Computed values

crystal  case  functional  remark  site-averaged magnitude of C_Q for ¹⁷O (8 sites) [MHz]  smallest absolute ¹⁷O quadrupole coupling constant C_Q among 8 sites [MHz]  ¹⁷O C_Q magnitude (max of 8 sites) [MHz]  1σ variation over 8 sites in the unsigned ¹⁷O NMR quadrupolar coupling C_Q [MHz]
amorphous indium gallium oxide with an atomic In:Ga ratio of 1:1  O atom (of those within 4 Å) whose 1s level changes most at an O vacancy holding two H (charge 0)  DFT (r2SCAN)  such values missed their lab check; a learned potential made the glass; some sites include a lasting rearrangement of the glass  3.79  1.87  5.96  1.27